Simulation summary

Within DFT (PBEsol), Zn3Al (P4/mmm, #123) is found to have a density of states within about 0.2 eV of the Fermi level of 0.311 states/eV per atom, a shear modulus (Hill average) of 23.16 GPa, a Young's modulus (Hill average) of 63.79 GPa, an elastic constant C11 of 135.3 GPa, an elastic constant C12 of 79.30 GPa and an elastic constant C13 of 49.84 GPa.

The (11-20) surface of BaPdAg2 (R-3m) (9.3 Å film) was studied in rev-vdW-DF2, where its density of states within about 0.2 eV of the Fermi level equals 0.523 states/eV per atom.

Within r2SCAN meta-GGA, Sr2Cu2CoO2Se2(100) surface (I4/mmm, #139) (5.8-Å-thick slab) is found to have a density of states within about 0.2 eV of the Fermi level of 0.183 states/eV per atom, a spin polarisation near the Fermi level of -62.15 % and a largest spin moment on one atom of 2.519 μB.

Within r2SCAN meta-GGA, WCo(11-20) surface (R-3m, #166) (8.0-Å-thick slab) is found to have a density of states within about 0.2 eV of the Fermi level of 0.927 states/eV per atom, a spin polarisation near the Fermi level of -19.06 % and a largest spin moment on one atom of 1.685 μB.

Within BEEF-vdW, a (110) surface slab of Hf3Nb2C3N2 (about 9 Å thick, orientation given in the ordered crystal's axes, with germanium in place of the outermost carbon) is found to have a density of states within about 0.2 eV of the Fermi level of 0.407 states/eV per atom.

Within WC, a (110) film of Hf5In3 (about 11 Å thick ({100} on the underlying cubic axes), with Mg for the outermost In) is found to have a density of states within about 0.2 eV of the Fermi level of 1.221 states/eV per atom.

CaCo2Sn2(101) surface (I4/mmm, #139) (3.9-Å-thick slab) was studied in r2SCAN meta-GGA, where its density of states within about 0.2 eV of the Fermi level equals 0.535 states/eV per atom, its spin polarisation near the Fermi level equals 8.70 % and its largest spin moment on one atom equals 1.773 μB.

Within r2SCAN+SOC, IrB(100) surface (P4/nmm, #129) (4.3-Å-thick slab) (remark: doubtful) is found to have a density of states within about 0.2 eV of the Fermi level of 0.519 states/eV per atom.

V8Ir(110) surface (I4/mmm, #139) (6.3-Å-thick slab) was studied in DFT (PBEsol), where its density of states within about 0.2 eV of the Fermi level equals 1.315 states/eV per atom.

orthorhombic PtSi(110) surface (Pnma, #62) (9.1-Å-thick slab) was studied in WC, where its density of states within about 0.2 eV of the Fermi level equals 0.328 states/eV per atom.

Within r2SCAN meta-GGA, SrRh2O6 (P-31m, #162) is found to have a density of states within about 0.2 eV of the Fermi level of 0.487 states/eV per atom, a spin polarisation near the Fermi level of -91.13 % and a largest spin moment on one atom of 0.919 μB.

WPd5Cu4(101) surface (P4/mmm, #123) (11.0-Å-thick slab) was studied in HISS, where its density of states within about 0.2 eV of the Fermi level equals 0.295 states/eV per atom.

Within HSE06 hybrid DFT, Mg3Ru(100) surface (I4/mmm, #139) (6.1-Å-thick slab) (remark: doubtful: the cell's symmetry or starting geometry may have kept it from a lower structure) is found to have a density of states within about 0.2 eV of the Fermi level of 0.547 states/eV per atom.

Within vdW-DF-cx, HfN(10-10) surface (P6_3/mmc, #194) (10.8-Å-thick slab) is found to have a density of states within about 0.2 eV of the Fermi level of 0.366 states/eV per atom.

Within DFT (PBEsol), AuCu2In4 (C2/m, #12) is found to have a density of states within about 0.2 eV of the Fermi level of 0.370 states/eV per atom, a shear modulus (Hill average) of 27.33 GPa, a Young's modulus (Hill average) of 73.68 GPa, a Poisson's ratio (Hill average) of 0.348, a longitudinal speed of sound in a polycrystal of 3.570 km/s and a transverse speed of sound in a polycrystal of 1.723 km/s.

A (010) surface slab of Cr2O3 (t ≈ 8 Å, outermost Cr atoms replaced with Mn) was studied in DFT (PBEsol), where its density of states within about 0.2 eV of the Fermi level equals 0.238 states/eV per atom and its largest spin moment on one atom equals 3.265 μB.